Calculated properties

| Crystal | Symmetry | Case | Functional | Remark | Ballistic Landauer conductance per width [G₀/nm] | Sharvin conductance per unit cross section GSh/A [×10¹⁵ S/m²] | Ballistic conductance per unit area relative to bulk | Bulk-normalized conductivity (CRTA, same τ as bulk) | Ballistic conductance relative to the clean film along the same crystal direction |
|---|---|---|---|---|---|---|---|---|---|
| Ir | Fm-3m | free-standing 1.16 nm thick (100) film, 6 atomic layers, with 6.7 O atoms/nm² adsorbed in an ordered layer on the top face, 300 K, current along [011] | PBEsol on rescaled r2SCAN geometries | not checked against measurements | 18.9 | 1.27 | 0.622 | 0.393 | 0.732 |